Task: estimate the ωB97X-D3(BJ) result for the product complex of the gas-phase ligand exchange Co(tmeda)Cl2 + Al(C2H5)3 → Co(tmeda)(C2H5)Cl + Al(C2H5)2Cl (quartet; tmeda: tetramethylethylenediamine).
Answer: r(Al–Cl) for the bond made in the reaction 2.20 angstrom and aluminum-chlorine bond order from Mayer analysis for the bond that the reaction forms 0.84

Q: What does ωB97X-D3(BJ) give for the pre-reaction complex of the gas-phase protolysis Al(CH<sub>3</sub>)<sub>2</sub>Cl + (CH<sub>3</sub>)<sub>3</sub>CNH<sub>2</sub> → Al((CH<sub>3</sub>)<sub>3</sub>CNH)(CH<sub>3</sub>)<sub>2</sub> + HCl (spin singlet)?
A: The length of the Al–Cl bond that is cleaved in the reaction is 2.18 angstrom, the Al–Cl Mayer BO (bond cleaved in the reaction) is 1.00, the length of the H–N bond that is cleaved in the reaction is 1.02 angstrom, the H–N Mayer BO (bond cleaved in the reaction) is 0.94, the r(Al–N) for the bond made in the reaction is 2.05 angstrom and the aluminum-nitrogen bond order from Mayer analysis for the bond that the reaction forms is 0.53.

Q: What does ωB97X-D3(BJ) give for a gas-phase ligand-exchange intermediate (reactants Sc(CH<sub>3</sub>)<sub>2</sub>Cl + Al(CH<sub>3</sub>)<sub>3</sub>, products Sc(CH<sub>3</sub>)<sub>3</sub> + Al(CH<sub>3</sub>)<sub>2</sub>Cl) (S = 0, new bonds formed and old bonds not yet broken)?
A: The r(Al–Cl) for the bond made in the reaction is 2.34 angstrom and the aluminum-chlorine bond order from Mayer analysis for the bond that the reaction forms is 0.51.

Task: estimate the ωB97X-D3(BJ) result for the gas-phase reaction Al(CH3CH(CH3)O)(CH3)2 + SiCl(OSiH3)3 → Al(CH3CH(CH3)O)(CH3)Cl + Si(CH3)(OSiH3)3 (second reactant: a molecular model of a chloride; surface modeled: silica).
Answer: new Al–Cl bond length in the first product 2.11 angstrom, MBO of the newly formed Al–Cl bond in product 1 1.14, charge on Al in the first product from Hirshfeld population analysis 0.60 e, Si–C internuclear separation for the new bond in the second-listed product 1.84 angstrom, second-product Mayer bond order for the newly created Si–C bond 1.22 and Hirshfeld charge of the reaction-site Si atom in the second product 0.57 e